Calculated properties

Formula  Symmetry  Theory  Result
S₂Zr  P6₃mc, #186  DFT (r2SCAN)  Kurtz–Perry effective second-harmonic generation coefficient d_KP 3.63 pm/V; largest nonlinear optical coefficient d with fundamental and second harmonic polarised in the same direction 8.94 pm/V; Miller δ 0.011 pm/V
LaNbO₄  Cmc2₁, #36  DFT (r2SCAN)  Kurtz–Perry effective second-harmonic generation coefficient d_KP 6.28 pm/V; largest nonlinear optical coefficient d with fundamental and second harmonic polarised in the same direction 9.21 pm/V; Miller δ 0.098 pm/V
GaAlO3  R32  DFT (r2SCAN)  Kurtz–Perry effective second-harmonic generation coefficient d_KP 0.29 pm/V; largest nonlinear optical coefficient d with fundamental and second harmonic polarised in the same direction 0.42 pm/V; Miller δ 0.018 pm/V
BC₄CuN₄  P4̄3m, #215  DFT (r2SCAN)  Kurtz–Perry effective second-harmonic generation coefficient d_KP 17.2 pm/V; largest nonlinear optical coefficient d with fundamental and second harmonic polarised in the same direction 23.4 pm/V; optical refractive index 1.767; Miller δ 1.798 pm/V
laffittite (AgAsHgS₃)  -  DFT (r2SCAN)  Kurtz–Perry effective second-harmonic generation coefficient d_KP 37.5 pm/V; largest nonlinear optical coefficient d with fundamental and second harmonic polarised in the same direction 56.9 pm/V; Miller δ 0.102 pm/V
GaInMgO₄  R3m, #160  DFT (r2SCAN)  Kurtz–Perry effective second-harmonic generation coefficient d_KP 1.13 pm/V; largest nonlinear optical coefficient d with fundamental and second harmonic polarised in the same direction 1.39 pm/V; Miller δ 0.059 pm/V
O₃TiZn  Cmc2₁, #36  DFT (r2SCAN)  Kurtz–Perry effective second-harmonic generation coefficient d_KP 6.61 pm/V; largest nonlinear optical coefficient d with fundamental and second harmonic polarised in the same direction 13.6 pm/V; Miller δ 0.073 pm/V
Mo₂SSe₃  P3m1, #156  DFT (r2SCAN)  Kurtz–Perry effective second-harmonic generation coefficient d_KP 11.5 pm/V; largest nonlinear optical coefficient d with fundamental and second harmonic polarised in the same direction 24.7 pm/V; Miller δ 0.007 pm/V
AlF₆LiMg  P321, #150  DFT (r2SCAN)  Kurtz–Perry effective second-harmonic generation coefficient d_KP 0.01 pm/V; largest nonlinear optical coefficient d with fundamental and second harmonic polarised in the same direction 0.01 pm/V; Miller δ 0.011 pm/V
Ti2RuPdSb2  I-42d  DFT (r2SCAN)  Kurtz–Perry effective second-harmonic generation coefficient d_KP 21.9 pm/V; largest nonlinear optical coefficient d with fundamental and second harmonic polarised in the same direction 29.9 pm/V; Miller δ 0.004 pm/V
half-Heusler TaFeSb  F-43m  DFT (r2SCAN)  Kurtz–Perry effective second-harmonic generation coefficient d_KP 67.2 pm/V; largest nonlinear optical coefficient d with fundamental and second harmonic polarised in the same direction 91.8 pm/V; optical refractive index 4.406; Miller δ 0.011 pm/V
C₂LaNaO₆  Pmc2₁, #26  DFT (r2SCAN)  Kurtz–Perry effective second-harmonic generation coefficient d_KP 1.60 pm/V; largest nonlinear optical coefficient d with fundamental and second harmonic polarised in the same direction 2.48 pm/V; Miller δ 0.229 pm/V
Ag₃S₃SeV  R3m, #160  DFT (r2SCAN)  Kurtz–Perry effective second-harmonic generation coefficient d_KP 5.30 pm/V; largest nonlinear optical coefficient d with fundamental and second harmonic polarised in the same direction 9.93 pm/V; Miller δ 0.051 pm/V
CaO₆Sn₂Sr  Pmn2₁, #31  DFT (r2SCAN)  Kurtz–Perry effective second-harmonic generation coefficient d_KP 0.35 pm/V; largest nonlinear optical coefficient d with fundamental and second harmonic polarised in the same direction 0.85 pm/V; Miller δ 0.013 pm/V
Cu3P11  Cm  DFT (r2SCAN)  Kurtz–Perry effective second-harmonic generation coefficient d_KP 42.0 pm/V; largest nonlinear optical coefficient d with fundamental and second harmonic polarised in the same direction 69.9 pm/V; Miller δ 0.028 pm/V
defect chalcopyrite Al₂HgSe₄  -  DFT (r2SCAN)  Kurtz–Perry effective second-harmonic generation coefficient d_KP 26.7 pm/V; largest nonlinear optical coefficient d with fundamental and second harmonic polarised in the same direction 36.5 pm/V; Miller δ 0.174 pm/V